Relaxed structures from a DFT study of Hf at the coincidence interface of Cu(111) with Si-terminated 3C-SiC(111)

They can include metastable forms and reference structures, such as a clean host or a free molecule. Learned potentials proposed many of the starting structures, and made any amorphous part.

A periodic cell (C36Cu90HfSi36), relaxed in r2SCAN with the first 31 atoms held:
163
Lattice="8.8487 2.1895 0 -6.3205 6.5684 0 0 0 24.6907" pbc="T T T"
Si -6.311 6.565 21.035
Si -2.102 2.193 21.056
Si 0.854 2.906 21.062
Si 3.801 3.646 21.059
Si -4.214 4.379 21.062
Si -1.255 5.106 21.078
Si 1.691 5.828 21.056
Si -3.354 7.295 21.056
Si -0.404 8.031 21.062
C 4.23 1.941 21.624
C 2.111 4.128 21.624
C 5.064 4.869 21.624
C 1.278 1.195 21.674
C 7.186 2.686 21.674
C -0.829 3.401 21.689
C -2.945 5.589 21.689
C 0.008 6.327 21.689
C 2.941 7.057 21.674
Cu 1.317 2.078 23.549
Cu -1.25 2.238 23.498
Cu 6.401 2.279 23.549
Cu -0.014 4.308 23.487
Cu -2.566 4.429 23.487
Cu -3.741 6.535 23.498
Cu 1.226 6.544 23.498
Cu -6.311 6.565 23.499
Cu -1.185 6.579 23.487
Cu 3.686 6.581 23.549
Cu 3.895 2.175 23.578
Cu 2.481 4.3 23.578
Cu 5.029 4.463 23.578
Cu 0.027 1.437 0.891
Cu 2.587 1.443 0.901
Cu 5.131 1.443 0.892
Cu -1.25 3.636 0.867
Cu 1.288 3.603 0.898
Cu 3.833 3.631 0.912
Cu 6.351 3.645 0.9
Cu -5.01 5.838 0.894
Cu -2.474 5.84 0.869
Cu 0.048 5.798 0.87
Cu 2.561 5.802 0.905
Cu 5.082 5.85 0.898
Cu 1.319 7.997 0.893
Cu -2.461 2.887 2.944
Cu 0.059 2.887 2.941
Cu 7.666 2.887 2.943
Cu -3.713 5.086 2.949
Cu -1.191 5.076 2.936
Cu -2.441 7.267 2.944
Cu 0.086 7.258 2.944
Cu 1.343 0.699 2.95
Cu 2.602 2.884 2.96
Cu 5.136 2.886 2.96
Cu 1.336 5.067 2.952
Cu 3.866 5.08 2.965
Cu 2.608 7.265 2.953
Cu -1.161 2.144 5.004
Cu 1.357 2.145 4.991
Cu 3.904 2.14 5.002
Cu 6.447 2.147 4.989
Cu -2.421 4.319 4.997
Cu 0.099 4.33 5.01
Cu 2.632 4.321 5.012
Cu 5.158 4.328 5.013
Cu -6.203 6.521 5.003
Cu -3.673 6.523 4.997
Cu -1.148 6.519 5.001
Cu 1.375 6.513 5.005
Cu 3.902 6.52 5.011
Cu 2.657 1.404 7.044
Cu 5.233 1.412 7.045
Cu 1.429 7.961 7.042
Cu 0.127 1.393 7.051
Cu -1.131 3.578 7.083
Cu 1.382 3.58 7.059
Cu 3.928 3.567 7.08
Cu 6.462 3.598 7.056
Cu -4.893 5.778 7.054
Cu -2.376 5.76 7.056
Cu 0.137 5.773 7.076
Cu 2.667 5.76 7.057
Cu 5.188 5.764 7.072
Cu 1.364 0.622 9.11
Cu 0.16 2.785 9.146
Cu 7.71 2.833 9.099
Cu 2.635 2.89 9.135
Cu 5.243 2.942 9.148
Cu -3.616 4.978 9.136
Cu 1.445 5.008 9.128
Cu 3.945 5.012 9.143
Cu 0.282 7.204 9.122
Cu 2.747 7.194 9.091
Cu -2.355 2.871 9.161
Cu -1.01 4.972 9.173
Hf -2.33 7.251 9.299
Cu 2.646 8.629 11.125
Cu -1.115 2.04 11.218
Cu 6.457 1.982 11.182
Cu 1.458 2.058 11.227
Cu 1.559 6.365 11.159
Cu 4.049 6.44 11.18
Cu 0.264 4.183 11.271
Cu 2.818 4.212 11.274
Cu -2.289 4.303 11.256
Cu 5.288 4.251 11.322
Cu -3.712 6.413 11.337
Cu -0.919 6.351 11.384
Cu 4.011 1.998 11.651
Si 8.829 2.194 13.44
Si 0.823 2.948 13.439
Si 6.728 4.385 13.443
Si 1.669 5.849 13.448
Si 2.904 0.745 13.53
Si 5.883 1.458 13.479
Si 3.779 3.702 13.484
Si -4.227 4.4 13.452
Si -1.292 5.097 13.465
C 1.226 1.239 14.123
C 4.193 1.968 14.108
C 7.144 2.68 14.109
C -0.861 3.407 14.127
C 2.086 4.154 14.126
C 5.054 4.89 14.128
C -2.966 5.611 14.133
C -0.024 6.325 14.118
C 2.931 7.064 14.116
Si 1.244 1.229 16.015
Si 4.2 1.959 16.025
Si 7.15 2.679 16.006
Si -0.855 3.41 16.016
Si 2.095 4.148 16.017
Si 5.05 4.878 16.019
Si -2.963 5.605 16.026
Si -0.014 6.33 16.017
Si 2.937 7.061 16.004
C -0.438 1.707 16.638
C 2.514 2.441 16.637
C 5.469 3.17 16.636
C -2.536 3.903 16.648
C 0.408 4.627 16.643
C 3.363 5.361 16.64
C -4.65 6.092 16.634
C -1.696 6.822 16.642
C 1.253 7.546 16.632
Si -0.426 1.705 18.528
Si 2.526 2.434 18.535
Si 5.476 3.167 18.535
Si -2.532 3.899 18.542
Si 0.418 4.622 18.54
Si 3.367 5.355 18.533
Si -4.639 6.085 18.526
Si -1.685 6.817 18.542
Si 1.261 7.543 18.525
C 8.846 2.191 19.145
C 3.791 3.651 19.146
C 5.905 1.464 19.156
C -2.104 2.194 19.154
C 0.838 2.914 19.155
C -4.22 4.387 19.157
C -1.265 5.112 19.172
C 1.68 5.844 19.154
C -3.374 7.295 19.153

A periodic cell (C36Cu90HfSi36), relaxed in r2SCAN with the first 31 atoms held:
163
Lattice="8.8487 2.1895 0 -6.3205 6.5684 0 0 0 24.6907" pbc="T T T"
Si -6.311 6.565 21.035
Si -2.102 2.193 21.056
Si 0.854 2.906 21.062
Si 3.801 3.646 21.059
Si -4.214 4.379 21.062
Si -1.255 5.106 21.078
Si 1.691 5.828 21.056
Si -3.354 7.295 21.056
Si -0.404 8.031 21.062
C 4.23 1.941 21.624
C 2.111 4.128 21.624
C 5.064 4.869 21.624
C 1.278 1.195 21.674
C 7.186 2.686 21.674
C -0.829 3.401 21.689
C -2.945 5.589 21.689
C 0.008 6.327 21.689
C 2.941 7.057 21.674
Cu 1.317 2.078 23.549
Cu -1.25 2.238 23.498
Cu 6.401 2.279 23.549
Cu -0.014 4.308 23.487
Cu -2.566 4.429 23.487
Cu -3.741 6.535 23.498
Cu 1.226 6.544 23.498
Cu -6.311 6.565 23.499
Cu -1.185 6.579 23.487
Cu 3.686 6.581 23.549
Cu 3.895 2.175 23.578
Cu 2.481 4.3 23.578
Cu 5.029 4.463 23.578
Cu 0.005 1.447 0.893
Cu 2.571 1.453 0.902
Cu 5.114 1.452 0.9
Cu -1.264 3.648 0.869
Cu 1.271 3.612 0.896
Cu 3.818 3.643 0.914
Cu 6.335 3.659 0.903
Cu 0.033 5.809 0.868
Cu 2.543 5.81 0.896
Cu -5.03 5.852 0.887
Cu -2.488 5.853 0.872
Cu 5.069 5.865 0.89
Cu 1.299 8.008 0.894
Cu 1.305 0.722 2.949
Cu -2.492 2.92 2.947
Cu 0.03 2.905 2.942
Cu -3.754 5.12 2.938
Cu -1.223 5.102 2.936
Cu 1.305 5.087 2.945
Cu 3.844 5.107 2.948
Cu 2.571 7.277 2.937
Cu 2.574 2.904 2.959
Cu 5.103 2.909 2.967
Cu 7.622 2.905 2.951
Cu -2.474 7.291 2.956
Cu 0.051 7.279 2.953
Cu -1.217 2.174 4.993
Cu 1.323 2.171 4.99
Cu 3.86 2.175 5.025
Cu 6.382 2.167 5.018
Cu -2.488 4.385 4.985
Cu 0.056 4.362 4.994
Cu 2.613 4.364 4.978
Cu 5.12 4.368 5.014
Cu -6.266 6.527 4.972
Cu 1.323 6.533 5.008
Cu -3.731 6.568 5.012
Cu -1.199 6.554 5.025
Cu 3.852 6.556 4.999
Cu 0.067 1.396 6.993
Cu 1.382 3.639 7.008
Cu -1.231 3.651 7.021
Cu -4.976 5.813 7.041
Cu 1.338 7.975 7.048
Cu 5.143 1.443 7.098
Cu 2.602 1.458 7.087
Cu 3.891 3.631 7.09
Cu 6.399 3.636 7.079
Cu -2.459 5.842 7.08
Cu 0.078 5.789 7.095
Cu 2.618 5.807 7.056
Cu 5.118 5.829 7.067
Cu 1.421 0.648 9.111
Cu 7.638 2.806 9.095
Cu -3.686 5.073 9.131
Cu 0.089 7.237 9.15
Cu 2.651 7.28 9.095
Cu -2.533 2.882 9.152
Hf 0.098 2.881 9.17
Cu 2.713 2.907 9.19
Cu 5.172 2.892 9.188
Cu -1.226 5.136 9.177
Cu 1.388 5.135 9.155
Cu 3.859 5.089 9.16
Cu -2.417 7.309 9.169
Cu -6.25 6.553 11.114
Cu -1.314 2.071 11.242
Cu 6.384 2.072 11.231
Cu 1.427 6.518 11.195
Cu -3.684 6.577 11.193
Cu 3.948 6.571 11.195
Cu 1.357 2.121 11.335
Cu 2.63 4.348 11.313
Cu -2.416 4.356 11.262
Cu -1.156 6.516 11.295
Cu 3.879 2.148 11.383
Cu 5.117 4.336 11.362
Cu 0.104 4.375 11.366
Si 2.935 0.741 13.45
Si 2.514 8.748 13.442
Si 0.82 2.949 13.503
Si 3.79 3.655 13.472
Si -4.195 4.38 13.455
Si 6.725 4.361 13.47
Si -1.275 5.115 13.451
Si 1.688 5.843 13.455
Si -0.434 8.005 13.473
C 1.244 1.226 14.1
C 4.207 1.946 14.12
C 7.154 2.658 14.124
C -0.867 3.409 14.126
C 2.104 4.143 14.128
C 5.051 4.868 14.133
C -2.953 5.609 14.122
C -0.001 6.315 14.134
C 2.959 7.053 14.11
Si 1.257 1.221 16.006
Si 4.212 1.946 16.019
Si 7.16 2.667 16.011
Si -0.851 3.407 16.02
Si 2.108 4.139 16.026
Si 5.054 4.864 16.022
Si -2.95 5.602 16.012
Si 0 6.322 16.021
Si 2.953 7.054 16.003
C -0.427 1.701 16.632
C 2.525 2.431 16.637
C 5.478 3.16 16.642
C -2.533 3.898 16.645
C 0.419 4.618 16.647
C 3.371 5.355 16.645
C -4.637 6.087 16.63
C -1.684 6.812 16.646
C 1.268 7.537 16.638
Si -0.42 1.701 18.525
Si 2.532 2.429 18.534
Si 5.482 3.162 18.535
Si -2.528 3.895 18.54
Si 0.423 4.617 18.542
Si 3.372 5.351 18.537
Si -4.632 6.082 18.523
Si -1.679 6.811 18.54
Si 1.269 7.538 18.527
C 3.796 3.647 19.148
C -6.317 6.567 19.145
C -2.098 2.191 19.154
C 0.844 2.909 19.157
C -4.215 4.384 19.156
C -1.26 5.107 19.172
C 1.685 5.839 19.157
C -3.368 7.291 19.154
C -0.409 8.028 19.158

A slab (C36Cu91HfSi36, net moment 3.5 μB), relaxed in r2SCAN with the first 31 atoms held:
164
Lattice="8.8487 2.1895 0 -6.3205 6.5684 0 0 0 35.41" pbc="T T F"
Si -2.102 2.193 14.074
Si 0.854 2.906 14.081
Si 3.801 3.646 14.077
Si -4.214 4.379 14.081
Si -1.255 5.105 14.096
Si 1.691 5.828 14.074
Si -6.311 6.565 14.053
Si -3.354 7.295 14.074
Si -0.404 8.031 14.081
C 4.23 1.941 14.643
C 2.111 4.127 14.643
C 5.064 4.869 14.643
C 1.278 1.195 14.693
C 7.186 2.686 14.693
C -0.829 3.401 14.708
C -2.944 5.589 14.708
C 0.008 6.327 14.708
C 2.941 7.057 14.693
Cu -1.25 2.238 16.516
Cu -0.014 4.308 16.505
Cu -2.566 4.429 16.505
Cu -3.741 6.535 16.516
Cu 1.226 6.544 16.516
Cu -6.311 6.565 16.517
Cu -1.185 6.579 16.505
Cu 1.317 2.078 16.568
Cu 3.895 2.175 16.596
Cu 6.401 2.278 16.568
Cu 2.481 4.3 16.596
Cu 5.029 4.463 16.596
Cu 3.686 6.581 16.568
Hf 7.17 2.671 4.631
Si -2.104 2.208 6.493
Si 0.825 2.891 6.481
Si 3.833 3.636 6.505
Si -4.206 4.378 6.509
Si -1.253 5.104 6.503
Si 1.685 5.87 6.48
Si -6.297 6.56 6.482
Si -3.364 7.294 6.509
Si -0.429 8.008 6.494
C 2.114 4.133 7.033
C 1.276 1.209 7.121
C 4.216 1.937 7.127
C 7.166 2.674 7.142
C -0.836 3.408 7.124
C 5.063 4.871 7.127
C -2.939 5.592 7.114
C 0.004 6.317 7.125
C 2.963 7.052 7.121
Si 1.273 1.212 9.023
Si 4.222 1.942 9.031
Si 7.171 2.673 9.016
Si -0.835 3.402 9.027
Si 2.115 4.132 8.996
Si 5.065 4.864 9.031
Si -2.94 5.592 9.027
Si 0.009 6.321 9.027
Si 2.959 7.052 9.023
C -0.413 1.698 9.639
C 2.534 2.433 9.632
C 5.489 3.159 9.643
C -2.519 3.891 9.649
C 0.434 4.616 9.636
C 3.374 5.347 9.632
C -4.626 6.079 9.64
C -1.675 6.807 9.649
C 1.273 7.539 9.639
Si -0.412 1.7 11.54
Si 2.537 2.431 11.544
Si 5.488 3.161 11.548
Si 0.433 4.615 11.549
Si 3.375 5.346 11.544
Si -4.625 6.078 11.541
Si 1.272 7.538 11.54
Si -2.521 3.891 11.555
Si -1.673 6.809 11.555
C -2.092 2.188 12.164
C 0.85 2.909 12.165
C 3.801 3.646 12.155
C -4.211 4.379 12.163
C -1.253 5.105 12.178
C 1.69 5.839 12.162
C -6.311 6.565 12.155
C -3.363 7.291 12.161
C -0.405 8.027 12.167
Cu -0.008 1.45 18.612
Cu 2.555 1.457 18.62
Cu 5.098 1.454 18.613
Cu -1.278 3.649 18.587
Cu 1.256 3.617 18.613
Cu 3.802 3.644 18.629
Cu 6.32 3.659 18.621
Cu 0.018 5.812 18.586
Cu 2.531 5.816 18.621
Cu -5.043 5.852 18.612
Cu -2.505 5.853 18.586
Cu 5.051 5.863 18.613
Cu 1.288 8.011 18.612
Cu 1.27 0.724 20.68
Cu -2.525 2.917 20.675
Cu -0.004 2.907 20.672
Cu 2.533 2.909 20.686
Cu 5.068 2.908 20.688
Cu 7.591 2.907 20.681
Cu -3.783 5.111 20.673
Cu -1.257 5.101 20.66
Cu 1.268 5.093 20.674
Cu 3.801 5.103 20.688
Cu -2.513 7.291 20.674
Cu 0.017 7.282 20.673
Cu 2.539 7.289 20.681
Cu -1.264 2.176 22.739
Cu 1.263 2.176 22.741
Cu 3.796 2.176 22.74
Cu 6.327 2.173 22.741
Cu -2.524 4.369 22.735
Cu -0.001 4.364 22.735
Cu 2.53 4.366 22.74
Cu 5.061 4.367 22.74
Cu -3.786 6.558 22.739
Cu -1.257 6.554 22.736
Cu 1.269 6.552 22.739
Cu 3.798 6.559 22.741
Cu 2.532 8.744 22.744
Cu -0.002 1.448 24.804
Cu 2.527 1.448 24.804
Cu 5.057 1.447 24.805
Cu -1.266 3.637 24.803
Cu 1.263 3.637 24.804
Cu 3.792 3.637 24.803
Cu 6.319 3.635 24.804
Cu -5.055 5.828 24.805
Cu -2.527 5.827 24.803
Cu 0.001 5.825 24.805
Cu 2.529 5.826 24.805
Cu 5.056 5.827 24.804
Cu 1.264 8.014 24.806
Cu 1.259 0.712 26.86
Cu -2.532 2.9 26.861
Cu -0.005 2.901 26.86
Cu 2.525 2.9 26.861
Cu 5.052 2.9 26.862
Cu 7.579 2.899 26.861
Cu -3.795 5.09 26.861
Cu -1.268 5.089 26.861
Cu 1.261 5.089 26.862
Cu 3.789 5.089 26.862
Cu -2.532 7.278 26.861
Cu -0.004 7.277 26.862
Cu 2.527 7.279 26.861
Cu -1.268 2.168 28.902
Cu 1.26 2.17 28.902
Cu 3.788 2.168 28.904
Cu 6.316 2.167 28.904
Cu -2.532 4.358 28.903
Cu -0.003 4.359 28.904
Cu 2.525 4.359 28.904
Cu 5.053 4.357 28.904
Cu -3.797 6.548 28.902
Cu -1.268 6.547 28.904
Cu 1.261 6.548 28.904
Cu 3.789 6.547 28.903
Cu 2.523 8.737 28.902

A slab (C36Cu90HfSi36, net moment 6.5 μB), relaxed in r2SCAN with the first 31 atoms held:
163
Lattice="8.8487 2.1895 0 -6.3205 6.5684 0 0 0 35.41" pbc="T T F"
Si -2.102 2.193 14.074
Si 0.854 2.906 14.081
Si 3.801 3.646 14.077
Si -4.214 4.379 14.081
Si -1.255 5.105 14.096
Si 1.691 5.828 14.074
Si -6.311 6.565 14.053
Si -3.354 7.295 14.074
Si -0.404 8.031 14.081
C 4.23 1.941 14.643
C 2.111 4.127 14.643
C 5.064 4.869 14.643
C 1.278 1.195 14.693
C 7.186 2.686 14.693
C -0.829 3.401 14.708
C -2.944 5.589 14.708
C 0.008 6.327 14.708
C 2.941 7.057 14.693
Cu -1.25 2.238 16.516
Cu -0.014 4.308 16.505
Cu -2.566 4.429 16.505
Cu -3.741 6.535 16.516
Cu 1.226 6.544 16.516
Cu -6.311 6.565 16.517
Cu -1.185 6.579 16.505
Cu 1.317 2.078 16.568
Cu 3.895 2.175 16.596
Cu 6.401 2.278 16.568
Cu 2.481 4.3 16.596
Cu 5.029 4.463 16.596
Cu 3.686 6.581 16.568
Si -2.099 2.188 6.505
Si 0.852 2.918 6.506
Si 3.802 3.646 6.504
Si -4.202 4.375 6.506
Si -1.255 5.106 6.501
Si 1.694 5.834 6.505
Si -6.311 6.565 6.502
Si -3.359 7.295 6.505
Si -0.413 8.023 6.505
C 1.274 1.214 7.11
C 4.223 1.943 7.118
C 7.172 2.673 7.11
C -0.834 3.403 7.114
C 2.116 4.132 7.118
C 5.066 4.863 7.119
C -2.939 5.593 7.114
C 0.009 6.321 7.114
C 2.959 7.052 7.11
Si 1.274 1.214 9.018
Si 4.224 1.943 9.024
Si 7.172 2.673 9.018
Si -0.834 3.403 9.023
Si 2.116 4.132 9.024
Si 5.065 4.863 9.024
Si -2.939 5.593 9.023
Si 0.009 6.321 9.023
Si 2.959 7.051 9.018
C -0.412 1.699 9.637
C 2.537 2.428 9.643
C 5.489 3.16 9.643
C -2.519 3.891 9.647
C 0.429 4.618 9.647
C 3.379 5.351 9.643
C -4.626 6.079 9.636
C -1.674 6.808 9.647
C 1.274 7.539 9.637
Si -0.412 1.701 11.539
Si 2.538 2.428 11.547
Si 5.488 3.161 11.547
Si 3.378 5.349 11.547
Si -4.625 6.078 11.539
Si 1.272 7.538 11.539
Si -2.52 3.892 11.553
Si 0.429 4.616 11.553
Si -1.673 6.809 11.553
C -2.092 2.188 12.164
C 0.85 2.909 12.166
C 3.801 3.646 12.157
C -4.209 4.381 12.167
C -1.255 5.106 12.182
C 1.69 5.839 12.164
C -6.311 6.565 12.155
C -3.363 7.289 12.164
C -0.405 8.027 12.167
Cu -0.009 1.449 18.613
Cu 2.554 1.456 18.621
Cu 5.097 1.454 18.614
Cu -1.279 3.649 18.587
Cu 1.257 3.616 18.613
Cu 3.801 3.643 18.631
Cu 6.32 3.659 18.621
Cu 0.018 5.812 18.586
Cu 2.528 5.813 18.617
Cu -5.045 5.854 18.608
Cu -2.505 5.853 18.588
Cu 5.053 5.864 18.61
Cu 1.286 8.011 18.615
Cu 1.268 0.725 20.681
Cu -2.524 2.917 20.676
Cu -0.005 2.907 20.671
Cu 2.532 2.909 20.688
Cu 5.066 2.907 20.691
Cu 7.589 2.907 20.683
Cu -3.789 5.116 20.667
Cu -1.257 5.102 20.662
Cu 1.267 5.092 20.674
Cu 3.806 5.105 20.681
Cu -2.512 7.291 20.677
Cu 0.015 7.283 20.676
Cu 2.537 7.282 20.674
Cu -1.265 2.177 22.741
Cu 1.26 2.177 22.742
Cu 3.795 2.177 22.748
Cu 6.325 2.173 22.748
Cu -2.536 4.377 22.721
Cu -0.002 4.363 22.736
Cu 2.541 4.371 22.727
Cu 5.065 4.368 22.743
Cu 1.265 6.546 22.742
Cu -3.79 6.564 22.741
Cu -1.259 6.554 22.743
Cu 3.798 6.559 22.738
Cu 2.529 8.731 22.729
Cu -0.004 1.426 24.797
Cu 5.056 1.447 24.814
Cu 2.519 1.457 24.82
Cu -1.285 3.649 24.796
Cu 1.281 3.647 24.797
Cu 3.806 3.642 24.804
Cu 6.33 3.639 24.819
Cu -5.054 5.824 24.801
Cu -2.538 5.838 24.803
Cu -0.002 5.813 24.82
Cu 2.533 5.83 24.8
Cu 5.051 5.83 24.8
Cu 1.261 7.999 24.805
Cu 1.326 0.667 26.885
Cu 7.554 2.832 26.885
Cu -2.609 2.871 26.886
Cu 2.6 2.918 26.887
Cu 5.072 2.894 26.879
Cu -3.783 5.066 26.866
Cu 3.761 5.099 26.868
Cu -1.317 5.152 26.886
Cu 1.272 5.175 26.887
Cu -2.534 7.306 26.877
Cu -0.022 7.27 26.877
Cu 2.546 7.306 26.866
Hf -0.005 2.905 27.077
Cu 0 0.014 28.917
Cu 3.803 2.165 28.943
Cu 6.302 2.166 28.941
Cu -2.506 4.344 28.919
Cu 2.498 4.351 28.92
Cu 5.023 4.354 28.929
Cu -3.774 6.531 28.926
Cu -1.267 6.568 28.941
Cu 1.27 6.584 28.927
Cu 3.791 6.553 28.908
Cu 1.3 2.147 29.188
Cu -1.309 2.152 29.189
Cu 0.001 4.412 29.187

A slab (C36Cu91HfSi36, net moment 3 μB), relaxed in r2SCAN with the first 31 atoms held:
164
Lattice="8.8487 2.1895 0 -6.3205 6.5684 0 0 0 35.41" pbc="T T F"
Si -2.102 2.193 14.074
Si 0.854 2.906 14.081
Si 3.801 3.646 14.077
Si -4.214 4.379 14.081
Si -1.255 5.105 14.096
Si 1.691 5.828 14.074
Si -6.311 6.565 14.053
Si -3.354 7.295 14.074
Si -0.404 8.031 14.081
C 4.23 1.941 14.643
C 2.111 4.127 14.643
C 5.064 4.869 14.643
C 1.278 1.195 14.693
C 7.186 2.686 14.693
C -0.829 3.401 14.708
C -2.944 5.589 14.708
C 0.008 6.327 14.708
C 2.941 7.057 14.693
Cu -1.25 2.238 16.516
Cu -0.014 4.308 16.505
Cu -2.566 4.429 16.505
Cu -3.741 6.535 16.516
Cu 1.226 6.544 16.516
Cu -6.311 6.565 16.517
Cu -1.185 6.579 16.505
Cu 1.317 2.078 16.568
Cu 3.895 2.175 16.596
Cu 6.401 2.278 16.568
Cu 2.481 4.3 16.596
Cu 5.029 4.463 16.596
Cu 3.686 6.581 16.568
Hf 1.265 7.532 4.543
Si 0.852 2.915 6.487
Si 3.8 3.645 6.49
Si 6.754 4.35 6.529
Si -1.236 5.124 6.524
Si 1.69 5.841 6.479
Si 4.619 6.57 6.529
Si -3.363 7.296 6.486
Si -0.408 8.02 6.48
Si 2.529 8.747 6.473
C 1.27 1.21 7.085
C 4.223 1.942 7.093
C -0.835 3.402 7.093
C 2.114 4.133 7.093
C 5.064 4.862 7.104
C -2.941 5.592 7.094
C 7.17 2.673 7.165
C 0.007 6.319 7.17
C 2.958 7.05 7.165
Si 1.271 1.211 9.004
Si 4.225 1.942 9.011
Si 7.172 2.667 9.036
Si -0.832 3.402 9.018
Si 2.115 4.133 9.011
Si 5.063 4.861 9.023
Si -2.941 5.595 9.018
Si 0.013 6.325 9.041
Si 2.953 7.052 9.036
C -0.41 1.7 9.639
C 2.536 2.427 9.627
C 5.485 3.159 9.646
C -2.519 3.891 9.639
C 0.43 4.615 9.649
C 3.377 5.347 9.646
C -4.626 6.082 9.639
C -1.678 6.81 9.649
C 1.273 7.538 9.667
Si -0.41 1.701 11.538
Si 2.538 2.428 11.539
Si 5.485 3.16 11.547
Si -2.521 3.892 11.549
Si 3.377 5.346 11.547
Si -4.624 6.08 11.538
Si 0.431 4.614 11.552
Si -1.676 6.81 11.552
Si 1.272 7.538 11.55
C -2.092 2.188 12.163
C 0.852 2.908 12.168
C 3.799 3.644 12.159
C -4.21 4.381 12.166
C -1.255 5.106 12.181
C 1.69 5.837 12.17
C -6.31 6.567 12.16
C -3.364 7.291 12.165
C -0.408 8.027 12.172
Cu -0.008 1.45 18.612
Cu 2.555 1.457 18.62
Cu 5.098 1.454 18.613
Cu -1.278 3.648 18.587
Cu 1.257 3.617 18.613
Cu 3.802 3.644 18.629
Cu 6.32 3.659 18.621
Cu 0.018 5.813 18.587
Cu 2.531 5.817 18.621
Cu -5.043 5.852 18.612
Cu -2.505 5.853 18.587
Cu 5.051 5.862 18.614
Cu 1.287 8.011 18.612
Cu 1.27 0.724 20.68
Cu -2.525 2.917 20.675
Cu -0.003 2.907 20.672
Cu 2.533 2.909 20.686
Cu 5.068 2.908 20.688
Cu 7.592 2.908 20.681
Cu -3.783 5.111 20.673
Cu -1.257 5.101 20.66
Cu 1.268 5.093 20.674
Cu 3.801 5.103 20.688
Cu -2.513 7.291 20.674
Cu 0.017 7.282 20.672
Cu 2.539 7.289 20.681
Cu -1.264 2.176 22.739
Cu 1.263 2.176 22.741
Cu 3.797 2.176 22.74
Cu 6.327 2.173 22.741
Cu -2.524 4.369 22.735
Cu 0 4.364 22.735
Cu 2.53 4.366 22.74
Cu 5.061 4.367 22.74
Cu -3.786 6.558 22.739
Cu -1.257 6.554 22.735
Cu 1.269 6.552 22.739
Cu 3.798 6.559 22.741
Cu 2.532 8.744 22.744
Cu -0.002 1.448 24.804
Cu 2.528 1.448 24.804
Cu 5.057 1.447 24.805
Cu -1.265 3.637 24.802
Cu 1.263 3.637 24.804
Cu 3.792 3.637 24.803
Cu 6.32 3.635 24.804
Cu -5.055 5.828 24.805
Cu -2.527 5.827 24.803
Cu 0.001 5.825 24.804
Cu 2.529 5.827 24.805
Cu 5.057 5.827 24.804
Cu 1.265 8.014 24.806
Cu 1.259 0.712 26.86
Cu -2.532 2.9 26.861
Cu -0.005 2.901 26.86
Cu 2.525 2.9 26.861
Cu 5.052 2.9 26.862
Cu 7.579 2.899 26.861
Cu -3.794 5.09 26.86
Cu -1.267 5.089 26.861
Cu 1.262 5.089 26.862
Cu 3.789 5.089 26.862
Cu -2.532 7.278 26.861
Cu -0.004 7.277 26.862
Cu 2.527 7.279 26.861
Cu -1.268 2.168 28.902
Cu 1.26 2.17 28.902
Cu 3.788 2.168 28.903
Cu 6.316 2.167 28.904
Cu -2.531 4.358 28.903
Cu -0.003 4.359 28.904
Cu 2.526 4.358 28.904
Cu 5.053 4.357 28.904
Cu -3.797 6.548 28.901
Cu -1.268 6.547 28.904
Cu 1.261 6.548 28.904
Cu 3.79 6.547 28.903
Cu 2.524 8.737 28.902
